With DFT-PBEsol, we obtain for an Al substitutional on Sn (Al_Sn) in Hf₂SSe₅Sn in No. 156 (1 out of 4) (remark: doubtful: it includes the strain energy of another functional's geometry) a substitution energy E_sub of -0.80 eV.

With DFT-HSE06, we obtain for Sc substituting for Zr in Zr2AuB2 in Cmmm (1 in 12) a substitution energy E_sub of 0.29 eV.

Calculations on a Cl substitutional on Se (Cl_Se) (next to 2 Nb and 1 Rh) in NbRhSe₂Te₂ in No. 6 (1 out of 8) with PET-OMat-S (machine-learned potential) (remark: doubtful: it includes the strain energy of another functional's geometry) yield a substitution energy E_sub of -0.19 eV.

Calculations on an Ag substitutional on Cu (Ag_Cu) (3-fold site) in Ca₂Cu₄LaSi₄ in No. 12 (1 out of 12) with WC (remark: doubtful: it includes the strain energy of another functional's geometry) yield a substitution energy E_sub of 0.22 eV.

With MACE-MPA-0 (machine-learned potential), we obtain for Be substituting for Fe in FeCo2Ga in Fm-3m (1 in 8) a substitution energy E_sub of 0.06 eV.

Calculations on a Pd substitutional on Ag (Pd_Ag) in Ag₂Au in No. 139 (1 out of 18) with DFT-PBEsol (remark: doubtful) yield a substitution energy E_sub of -0.35 eV.

Calculations on an O substitutional on N (O_N) in CHf₂N₂Zr in No. 12 (1 out of 10) with r²SCAN+rVV10 yield a substitution energy E_sub of -1.40 eV.

Calculations on a Pt substitutional on Pd (Pt_Pd) in FeSi-type AlPd (1 out of 16) with DFT (LDA) (remark: doubtful: it includes the strain energy of another functional's geometry) yield a substitution energy E_sub of -0.33 eV.

With SevenNet-l3i5 (machine-learned potential), we obtain for Sb substituting for Pd in PdTe2 in P-3m1 (1 in 9) a substitution energy E_sub of 1.20 eV.

Calculations on a Cd substitutional on Sc (Cd_Sc) (site 2 of 5) in Mg₃Sc₁₂Zr in No. 123 (1 out of 24) with N12 (remark: doubtful: it includes the strain energy of another functional's geometry) yield a substitution energy E_sub of 0.06 eV.

With DFT-r2SCAN, we obtain for a Sr substitutional on Na (Sr_Na) in Cu₃KNa₂P₂ in No. 166 (1 out of 8) a substitution energy E_sub of -0.42 eV.

With r²SCAN+rVV10, we obtain for an Y substitutional on Pd (Y_Pd) in L12 FePd₃ in No. 221 (1 out of 24) (remark: doubtful: it includes the strain energy of another functional's geometry) a substitution energy E_sub of -0.91 eV.